Calculated properties

clean AlN(10-10) surface, surface Al atom (bonded to 3 N, and to Cl of the adsorbate; 0.1 Å below the adsorbate-free surface's top heavy atom) beside intact adsorbed Cl2, adsorbate coverage of 1.08 per nm²
functional: r²SCAN ΔSCF on r²SCAN+rVV10 geometries
remark: its lab check passed, but had no case like this; at best metastable, as a reacted form is lower
core-level Al 2p3/2 binding-energy shift (relative to the substrate's own line): 0.83 eV
initial-state part of the Al 2p3/2 shift (relative to the substrate's own line): 0.77 eV
final-state (screening) part of the Al 2p3/2 shift (relative to the substrate's own line): 0.06 eV

pristine Cu(111), Al atom (in C2H6Al; bonded to 2 C, and to 3 Cu of the surface) of the adsorbed product of the step AlMe3 → AlMe2* + Me*, adsorbate coverage of 1.14 per nm²
functional: PBEsol ΔSCF on r²SCAN+rVV10 geometries
remark: not checked against measurements; the product may have lower forms
core-level Al 2p3/2 binding-energy shift (relative to Al bonded to 3 C in gaseous AlMe3, after adding the adsorbate-free surface's work function): -1.99 eV

pristine W(110), Al atom (in CH3Al; bonded to C, and to 4 W of the surface) of the adsorbed product of the step AlMe2* → AlMe* + Me* (earlier: AlMe3 monomer dissociates at its bond to Me), adsorbate coverage of 0.88 per nm²
functional: r²SCAN ΔSCF on r²SCAN+rVV10 geometries
remark: not checked against measurements; the product may have lower forms
core-level Al 2p3/2 binding-energy shift (relative to Al bonded to 3 C in gaseous AlMe3, after adding the adsorbate-free surface's work function): -2.62 eV
initial-state part of the Al 2p3/2 shift (relative to Al bonded to 3 C in gaseous AlMe3, after adding the adsorbate-free surface's work function): 1.08 eV
final-state (screening) part of the Al 2p3/2 shift (relative to Al bonded to 3 C in gaseous AlMe3, after adding the adsorbate-free surface's work function): -3.70 eV

pristine α-Al₂O₃(0001), surface Al atom (bonded to 5 O; 1.5 Å below the adsorbate-free surface's top heavy atom) beside the adsorbed product of the step BCl3 → BCl2* + Cl*, adsorbate coverage of 0.73 per nm²
functional: HSE06 ΔSCF on r²SCAN+rVV10 geometries
remark: its lab check passed, but had no case like this; the product may have lower forms
core-level Al 2p3/2 binding-energy shift (relative to the substrate's own line): 0.14 eV

Si-terminated bare CoSi₂(111) surface (outermost trilayer Si-Co-Si), Al atom (bonded to 3 N, and to Co of the surface) of intact adsorbed Al(NMe2)3, adsorbate coverage of 0.91 per nm²
functional: PBEsol ΔSCF on r²SCAN+rVV10 geometries
remark: not checked against measurements
core-level Al 2p3/2 binding-energy shift (relative to Al bonded to 3 N in gaseous Al(NMe2)3, after adding the adsorbate-free surface's work function): -0.21 eV